Ag (Fm-3m, no. 225), Ni impurity | r²SCAN (remark: this method missed its lab check on differences between solutes) | Q_vac (equilibrium, from the most stable site) 1.64 eV
Rh (Fm-3m), dissolved Y | RPBE on r2SCAN geometries (remark: the same calculation in r2SCAN missed its lab check on differences between solutes) | Q_vac (equilibrium, from the most stable site) 2.91 eV
Mo (Im-3m, no. 229), Y impurity | PBEsol on r2SCAN geometries (remark: the same calculation in r2SCAN missed its lab check on differences between solutes) | Q_vac (equilibrium, from the most stable site) 4.01 eV